Calculated properties

formula; system; functional; remark; E_form (ref. Ru(s), CH4(g), NH3(g), H2O(g), H2(g)) [eV]
Ru(Me-amd)(CO)2 adsorbed on Ru(10-11); Me-amd: N,N'-dimethylacetamidinate; RPBE//rev-vdW-DF2; the same calculation in rev-vdW-DF2 missed its lab check; 7.97